Calculated properties

With RPBE, we obtain for CoPdGe2Si2 (R-3m, rhombohedral) a density of electronic states g(E) within roughly 0.2 eV on either side of the Fermi level of 0.329 states/eV per atom.

With DFT-PBEsol, we obtain for TaMo (Cmmm, orthorhombic) a density of states at the Fermi energy of 0.705 states/eV per atom and an avg. Fermi velocity vF of 6.553 10⁵ m/s.

Calculations on Ni3Fe (R-3m, rhombohedral) (at 9 GPa) with DFT-r2SCAN yield a magnetic moment of 1.2 μB per atom. In the lab, Ni3Fe (Cu3Au type, Pm-3m) at ambient pressure shows a saturation moment per atom of 1.2 μB (0 K, ordered state).

Calculations on Nb3AsP2 (Cm, monoclinic) (Cm order with 42% unlike pairs) with DFT-PBE yield a D_calc of 6.955 g cm⁻³, a mean distance to the closest neighbouring atom of 2.551 Å, a lattice constant a of 12.02 Å, a unit-cell parameter b of 3.400 Å, a lattice parameter c of 10.12 Å and an angle between the a and c axes of the conventional cell of 106.3 °.